First-principles data

| formula | space group | method | remark | highest Γ-point phonon frequency [cm-1] |
|---|---|---|---|---|
| tetragonal Ca-Au-Al compound Ca₂AuAl₇ | P-4m2, no. 115 | DFT-PBEsol | without LO-TO splitting | 403 |